Calculations on the product complex of the gas-phase ligand exchange Mo((CH3)3CN)2(N(CH3)2)2 + BH3 → MoH((CH3)3CN)2(N(CH3)2) + BH2N(CH3)2 (multiplicity = 1) with ωB97X-D3(BJ) yield an entropy difference ΔS vs. free reactants (298 K, 1 bar) of -204.8 J/(mol K), a nitrogen–boron interatomic distance for the additional bond joining the reactants of 1.59 Å, a Mayer bond order (MBO) of the additional N–B bond linking the reactants of 0.73 and a Hirshfeld charge of the first reactant fragment of 0.32 e.
Calculations on the prereaction complex for gas-phase formation of Hf(OH)₄ and CH₃OH from Hf(CH₃O)(OH)₃ and H₂O by protonolysis (multiplicity = 1) with ωB97X-D3(BJ) yield an entropy difference ΔS vs. free reactants (298 K, 1 bar) of -161.5 J/(mol K) and a Hirshfeld charge of the first reactant fragment of -0.16 e.
Calculations on the initial complex of MoH₂Cl₂ with AlH₃ on the gas-phase ligand-exchange pathway to MoH₃Cl + AlH₂Cl (S = 1) with ωB97X-D3(BJ) yield an entropy difference ΔS vs. free reactants (298 K, 1 bar) of -138.5 J/(mol K), a molybdenum–aluminum interatomic distance for the additional bond joining the reactants of 2.69 Å, a Mayer bond order (MBO) of the additional Mo–Al bond linking the reactants of 0.53, a hydrogen–aluminum interatomic distance for the additional bond joining the reactants of 1.77 Å, a Mayer bond order (MBO) of the additional H–Al bond linking the reactants of 0.38 and a Hirshfeld charge of the first reactant fragment of -0.01 e.
Calculations on the initial complex of TaBr₅ with SiH(CH₃)₃ on the gas-phase ligand-exchange pathway to TaHBr₄ + SiBr(CH₃)₃ (multiplicity = 1) with ωB97X-D3(BJ) yield an entropy difference ΔS vs. free reactants (298 K, 1 bar) of -156.8 J/(mol K) and a Hirshfeld charge of the first reactant fragment of -0.13 e.
Calculations on an intermediate of the gas-phase reaction Hf(N(CH3)2)3Cp + Si(NH2)4 → Hf(N(CH3)2)2(NH2)Cp + Si(NH2)3(N(CH3)2) (singlet, with both the old and the new bonds; second reactant: a molecular model of an amino group; surface modeled: silicon nitride) with ωB97X-D3(BJ) yield an entropy difference ΔS vs. free reactants (298 K, 1 bar) of -254.5 J/(mol K), a hafnium–nitrogen interatomic distance for the additional bond joining the reactants of 2.40 Å, a Mayer bond order (MBO) of the additional Hf–N bond linking the reactants of 0.44 and a Hirshfeld charge of the first reactant fragment of -0.06 e.
With ωB97X-D3(BJ), we obtain for the reactant complex of the gas-phase protolysis W(CH3)5(NH2) + NH3 → W(CH3)4(NH2)2 + CH4 (singlet) an entropy difference ΔS vs. free reactants (298 K, 1 bar) of -167.7 J/(mol K) and a Hirshfeld charge of the first reactant fragment of -0.27 e.
With ωB97X-D3(BJ), we obtain for the reactant complex of the gas-phase protolysis Ta((CH3)3CN)(N(CH3)2)3 + (CH3)3CNH2 → Ta((CH3)3CNH)((CH3)3CN)(N(CH3)2)2 + HN(CH3)2 (multiplicity = 1) an entropy difference ΔS vs. free reactants (298 K, 1 bar) of -186.2 J/(mol K) and a Hirshfeld charge of the first reactant fragment of -0.22 e.
Calculations on the reactant complex of the gas-phase ligand exchange InH2(CH3) + AlH3 → InH3 + AlH2(CH3) (singlet) with ωB97X-D3(BJ) yield an entropy difference ΔS vs. free reactants (298 K, 1 bar) of -148.8 J/(mol K), an indium–aluminum interatomic distance for the additional bond joining the reactants of 2.75 Å, a Mayer bond order (MBO) of the additional In–Al bond linking the reactants of 0.30, a hydrogen–aluminum interatomic distance for the additional bond joining the reactants of 1.73 Å, a Mayer bond order (MBO) of the additional H–Al bond linking the reactants of 0.58 and a Hirshfeld charge of the first reactant fragment of 0.11 e.
With ωB97X-D3(BJ), we obtain for a protonolysis intermediate (SiBr(NH₂)₃ + NH₃ → Si(NH₂)₄ + HBr, gas phase) (singlet spin state, no reacting bonds other than H–N (old) and Si–N (new)) an entropy difference ΔS vs. free reactants (298 K, 1 bar) of -157.1 J/(mol K) and a Hirshfeld charge of the first reactant fragment of -0.30 e.
With ωB97X-D3(BJ), we obtain for the reactant complex of the gas-phase protolysis TaH2Cp2Cl + HCl → TaHCp2Cl2 + H2 (multiplicity = 1) an entropy difference ΔS vs. free reactants (298 K, 1 bar) of -124.4 J/(mol K) and a Hirshfeld charge of the first reactant fragment of 0.09 e.
Calculations on the initial complex of SiH₂I₂ with Al(CH₃)₂Cl on the gas-phase ligand-exchange pathway to SiHClI₂ + AlH(CH₃)₂ (multiplicity = 1) with ωB97X-D3(BJ) yield an entropy difference ΔS vs. free reactants (298 K, 1 bar) of -164.5 J/(mol K), an iodine–aluminum interatomic distance for the additional bond joining the reactants of 2.85 Å, a Mayer bond order (MBO) of the additional I–Al bond linking the reactants of 0.34 and a Hirshfeld charge of the first reactant fragment of 0.21 e.
With ωB97X-D3(BJ), we obtain for the product complex of the gas-phase ligand exchange MoF6 + Ga(CH3)3 → Mo(CH3)F5 + Ga(CH3)2F (singlet) an entropy difference ΔS vs. free reactants (298 K, 1 bar) of -173.8 J/(mol K), a fluorine–gallium interatomic distance for the additional bond joining the reactants of 1.99 Å, a Mayer bond order (MBO) of the additional F–Ga bond linking the reactants of 0.35 and a Hirshfeld charge of the first reactant fragment of -0.25 e.